{"compound": "O interstitial in amorphous In-Ga-Zn-O (In:Ga:Zn = 1:3:6)", "method": "HSE06", "remark": "a learned potential made the glass; not checked against measurements; it may sooner change its charge at some sites; a lower hop is often missed", "standard deviation over sites of the lowest single-hop barrier (charge -2, the spare oxide ion moves on) [eV]": 0.35}
{"compound": "amorphous mixed oxide of indium, gallium and zinc in the atomic proportions 1:2:1", "system": "O atom (neighbours Ga at 1.82 Å (which has 3 O), Ga at 1.87 Å (4 O), In at 2.38 Å (5 O); 2.36 Å from the defect) at an O vacancy holding one H (charge +1; as H on metal; the missing O was bonded to 1 In and 2 Ga; nearest metals Ga at 1.9 Å, In at 2.1 Å, Ga at 2.4 Å, Zn at 2.8 Å and In at 3.6 Å)", "method": "LAK ΔSCF on r2SCAN geometries", "remark": "not checked against measurements; a learned potential made the glass; without the cell's charged background, about 0.2 eV higher per unit of positive charge", "O 1s XPS binding energy shift vs. the mean over O atoms in the defect-free film [eV]": 0.78}
{"compound": "hydroxylated monoclinic HfO₂(-111) surface (2.3 terminal OH/nm², 2.3 bridging OH/nm²)", "system": "Hf atom (in C16H41HfN4; bonded to 4 N, and to O of the surface) of reacted Hf(NEt2)4 (turned into C16H41HfN4 (with H from the slab, on O)), adsorbate coverage of 0.57 per nm²", "method": "r2SCAN ΔSCF on r2SCAN+rVV10 geometries", "remark": "its lab check passed, but had no case like this; other products may be lower; less sure for a transition metal in a compound", "Hf 4f7/2 binding energy shift relative to the substrate peak [eV]": -1.23, "Hf 4f7/2 initial-state shift vs. the substrate line [eV]": -1.18, "screening component of the substrate-referenced hafnium 4f7/2 binding-energy shift [eV]": -0.05}
{"compound": "Ge", "system": "bismuth-vacancy pair (BiGe–VGe), most stable geometry for each charge state", "method": "r²SCAN", "minimum principal component of the elastic dipole tensor for q = 0 (positive = expansive) [eV]": -5.4, "intermediate eigenvalue of the elastic dipole tensor in charge state 0 (positive for lattice expansion) [eV]": -0.1, "elastic dipole tensor, max. principal value (q = 0, > 0 for expansion) [eV]": 0.1}